Computed values

[r²SCAN] amorphous InGaZnO4 of low density (4.75 g/cm³), In atom (neighbours O at 2.15, 2.17, 2.20, 2.21, 2.35 and 2.55 Å; H at 2.33 Å; nearest metal Ga at 3.07 Å; 2.15 Å from the defect) at an O vacancy holding one H (charge 0; as H on metal; the missing O was bonded to 1 In and 3 Zn; nearest metals Zn at 1.8 Å, Zn at 1.9 Å, In at 2.1 Å, Zn at 2.3 Å and Zn at 3.4 Å) (remark: not checked against measurements; a learned potential made the glass; this method's Ga and In couplings were 30 to 70% too small in two measured radicals; the isotropic part lacks core polarization; this form is never the stable one in HSE06): isotropic hyperfine parameter a for In-115 = 91.7 MHz, smallest-magnitude eigenvalue of the In-115 hyperfine matrix = 89.9 MHz, ¹¹⁵In HFCC (intermediate-magnitude principal component) = 90.6 MHz, ¹¹⁵In A-tensor principal value (largest by absolute value) = 94.5 MHz